{"compound": "short-circuited RuO2(100)/HfO2(001)/RuO2(100) capacitor with a polar Pca2_1 film and O-terminated electrodes", "system": "8 cation planes thick, rutile RuO2 strained to fit the film, abrupt single-domain model, polarization counted from cubic fluorite, polarized from bottom to top, with one O moved from the film's outermost layer into the electrode at the top interface, one per 79 Å², neutral cell, planes counted from the interface that the polarization points away from", "method": "r2SCAN+rVV10", "remark": "not checked against measurements; an electrode reconstructed", "ΔE_band relative to E_F at cation plane no. 1 (defective − defect-free) [eV]": -0.04, "ΔE_band relative to E_F at cation plane no. 2 (defective − defect-free) [eV]": -0.07, "ΔE_band relative to E_F at cation plane no. 3 (defective − defect-free) [eV]": -0.09, "ΔE_band relative to E_F at cation plane no. 4 (defective − defect-free) [eV]": -0.13, "ΔE_band relative to E_F at cation plane no. 5 (defective − defect-free) [eV]": -0.18, "ΔE_band relative to E_F at cation plane no. 6 (defective − defect-free) [eV]": -0.25}
{"compound": "MFM capacitor at V = 0 (film: Pca21 Hf0.5Zr0.5O2 (001), both electrodes: W (110))", "system": "film 8 cation planes thick, ordered alloying, bcc W at the film's in-plane lattice constant, sharp monodomain, cubic fluorite reference for P, P oriented bottom to top, one H interstitial between cation planes 4 and 5 (bottom-up count), one per 79 Å², neutral supercell, planes counted from the interface at the tail of the polarization", "method": "r2SCAN+rVV10", "remark": "not checked against measurements", "ΔE_band relative to E_F at cation plane no. 1 (defective − defect-free) [eV]": -0.08, "ΔE_band relative to E_F at cation plane no. 2 (defective − defect-free) [eV]": -0.23, "ΔE_band relative to E_F at cation plane no. 3 (defective − defect-free) [eV]": -0.35, "ΔE_band relative to E_F at cation plane no. 4 (defective − defect-free) [eV]": -0.47, "ΔE_band relative to E_F at cation plane no. 5 (defective − defect-free) [eV]": -0.40, "ΔE_band relative to E_F at cation plane no. 6 (defective − defect-free) [eV]": -0.29}
{"compound": "a shorted capacitor of wurtzite Al0.67Sc0.33N (0001) between Mo(110) electrodes", "system": "8 cation planes thick, ordered alloy with zigzag chains of the rarer cation, bcc Mo strained to fit the film, abrupt single-domain model, polarized from bottom to top, with one N vacancy in the outermost layer at the bottom interface, one per 83 Å², neutral cell, planes counted from the interface that the polarization points away from", "method": "r2SCAN+rVV10", "remark": "not checked against measurements", "ΔE_band relative to E_F at cation plane no. 1 (defective − defect-free) [eV]": -0.02, "ΔE_band relative to E_F at cation plane no. 2 (defective − defect-free) [eV]": -0.02, "ΔE_band relative to E_F at cation plane no. 3 (defective − defect-free) [eV]": 0.01, "ΔE_band relative to E_F at cation plane no. 4 (defective − defect-free) [eV]": 0.02, "ΔE_band relative to E_F at cation plane no. 5 (defective − defect-free) [eV]": 0.02, "ΔE_band relative to E_F at cation plane no. 6 (defective − defect-free) [eV]": 0.01}